Calculated properties

- Co1 Cu2 Pt2 [P-3m1, No. 164], uniaxial strain ε = +1.2% along [0001]: PET-OMat-S (machine-learned potential) energy relative to the unstrained cell 1.465 meV/atom, uniaxial stress, positive in tension 2.905 GPa
- Ag1 Cu8 [P-31m, No. 162], uniaxial strain ε = +0.5% along [1-100]: PET-OMat-S (machine-learned potential) energy relative to the unstrained cell 0.097 meV/atom, uniaxial stress, positive in tension 0.505 GPa
- Cl1 I1 Sc1 [P1, No. 1], +1.5% equibiaxial strain in (001): r2SCAN+D3(BJ) energy relative to the unstrained cell 4.121 meV/atom, mean in-plane stress, positive in tension 0.660 GPa
- Br3 Cs1 Cu1 [I4/mmm, No. 139], uniaxial strain ε = +1.6% along [001]: MACE-MPA-0 (machine-learned potential) energy relative to the unstrained cell 0.466 meV/atom, uniaxial stress, positive in tension 0.270 GPa
- C4H12Br4FeP [F-43m], +2% biaxial strain in the (001) plane, other dimensions held: SevenNet-l3i5+D3(BJ) (machine-learned potential) energy relative to the unstrained cell 0.723 meV/atom, mean in-plane stress, positive in tension 0.384 GPa
- beta-PbO2, +3% equibiaxial strain in (001): r2SCAN+rVV10 energy relative to the unstrained cell 13.68 meV/atom, mean in-plane stress, positive in tension 5.212 GPa
- HfZr2TiO8 [C222], +3% biaxial strain in the (010) plane: PBEsol energy relative to the unstrained cell 19.41 meV/atom, mean in-plane stress, positive in tension 7.955 GPa
- Ga2 Se4 Zn1 [Fd-3m, No. 227], uniaxial strain ε = -3% along [110]: N12 energy relative to the unstrained cell 5.205 meV/atom, uniaxial stress, positive in tension -2.506 GPa
- Hg2Zn3Te5 [I-4m2], -1.5% biaxial strain in the (001) plane: r2SCAN energy relative to the unstrained cell 2.625 meV/atom, mean in-plane stress, positive in tension -0.858 GPa
- I1 La2 O4 Yb1 [P4/mmm, No. 123], +1% equibiaxial strain in (001): PET-OMat-S (machine-learned potential) energy relative to the unstrained cell 2.231 meV/atom, mean in-plane stress, positive in tension 1.796 GPa
- Mo4 Nb1 W2 [C2/m, No. 12], uniaxial strain ε = +0.8% along [001]: PBEsol (remark: doubtful) energy relative to the unstrained cell 0.883 meV/atom
- Pt2 S1 Se5 Ti1 [P3m1, No. 156], (0001)-plane biaxial strain: +3%, cell clamped out of plane: r2SCAN+D3(BJ) energy relative to the unstrained cell 22.05 meV/atom, mean in-plane stress, positive in tension 5.369 GPa
- Mo2 Ni1 Si2 [C2/m, No. 12], uniaxial strain ε = +1% along [001]: PET-OMat-S (machine-learned potential) energy relative to the unstrained cell -0.712 meV/atom, uniaxial stress, positive in tension -0.202 GPa
- ordered Ta2.75Nb0.25Cr [Pm-3m, No. 221], uniaxial strain ε = +2% along [111]: PET-OMat-S (machine-learned potential) energy relative to the unstrained cell 1.513 meV/atom, uniaxial stress, positive in tension 1.466 GPa
- Ni1 P2 Si1 [P-4m2, No. 115], -1% equibiaxial strain in (001): MACE-MPA-0 (machine-learned potential) energy relative to the unstrained cell 0.546 meV/atom, mean in-plane stress, positive in tension -0.499 GPa
- Co2 Ni1 Sc4 Zn1 [R-3m, No. 166], +4.5% strain along [1-100], no Poisson relaxation: MACE-MPA-0 (machine-learned potential) energy relative to the unstrained cell 15.03 meV/atom, uniaxial stress, positive in tension 6.260 GPa
- Al1 C3 Hf4 [P6_3/mmc, No. 194], +1% equibiaxial strain in (11-20): MACE-MPA-0 (machine-learned potential) energy relative to the unstrained cell 3.840 meV/atom, mean in-plane stress, positive in tension 4.159 GPa
- Nb8Co4SnSb3 [Cm], -3.6% biaxial strain in the (100) plane, other dimensions held: MACE-MPA-0 (machine-learned potential) energy relative to the unstrained cell 60.16 meV/atom, mean in-plane stress, positive in tension -17.18 GPa
- Co1 Ni1 Si2 Ti2 [R3m, No. 160], +1% equibiaxial strain in (0001): r2SCAN+rVV10 energy relative to the unstrained cell 1.937 meV/atom, mean in-plane stress, positive in tension 2.131 GPa
- Ir2Bi5O12 [C2/m], +2.25% shear strain between [001] and [010]: MACE-MPA-0 (machine-learned potential) energy relative to the unstrained cell 0.805 meV/atom, shear stress 0.764 GPa
- Cd2 Hg3 S2 Se3 [Cm, No. 8], -1.2% equibiaxial strain in (100): N12 energy relative to the unstrained cell 2.057 meV/atom, mean in-plane stress, positive in tension -0.886 GPa
- FeCoNi2 [Pmm2], +0.75% shear strain between [001] and [100]: EAM (force field) energy relative to the unstrained cell 0.223 meV/atom, shear stress 0.827 GPa
- V2Sn [I4/mmm], +1.5% biaxial strain in the (001) plane: PET-MAD-S 1.6 (machine-learned potential) energy relative to the unstrained cell 5.231 meV/atom, mean in-plane stress, positive in tension 3.429 GPa
- C6H3I2NSe3 [P-1, No. 2], +3% strain along [010], no Poisson relaxation: rVV10 energy relative to the unstrained cell 0.949 meV/atom, uniaxial stress, positive in tension 0.530 GPa